Computed values

compound & system & functional & remark & energy of the transition state relative to the neutral dangling bond alone and HCl in the gas [eV] \\
\hline
a Ga dangling bond (backed by three N) near the interface of SiO2 on the polar faces of Al0.25Ga0.75N & 0.6 Å into the Al0.25Ga0.75N from interface 1, the metal face, (0001), of Al0.25Ga0.75N against SiO2, total charge 0, reaction: among the atoms of Ga• + HCl, a step that breaks Ga-Cl, Ga-H, Ga-O and Cl-H and forms Al-Cl and O-H & LC-ωPBE & one path at one site in one model; a more direct path may be much lower; not checked against measurements & -0.19 \\